According to r2SCAN+U, with independent particles, TiNb2O3 in P4/mmm, #123 (gap: HSE06, wavelength: 310, period: 100, width: 30, height: 150) has a Re(ñ) of the film at 310 nm of 1.71 and an optical constant k of the film at 310 nm of 1.74.